Task: estimate the DFT-HSE06 result for an As vacancy near the interface of Al2O3 on cation-terminated In0.5Ga0.5As(001) (4.8 Å into the In0.5Ga0.5As from interface 2, the lower cation-terminated (001) face of In0.5Ga0.5As against Al2O3, at a site bonded to 2 Ga + 2 In) (remark: one site in one model; a metastable level; this method missed its lab check).
Answer: Franck–Condon (vertical) charge transition level, +3 → +2, above the In0.5Ga0.5As valence band edge 0.63 eV, Franck-Condon relaxation energy in charge state +2 after the vertical transition from +3 0.48 eV, Franck–Condon (vertical) charge transition level, +2 → +3, above the In0.5Ga0.5As valence band edge -0.47 eV, Franck-Condon relaxation energy in charge state +3 after the vertical transition from +2 0.63 eV and offset ΔQ of the potential energy minima in the configuration coordinate diagram, +3/+2 8.9 amu^½ Å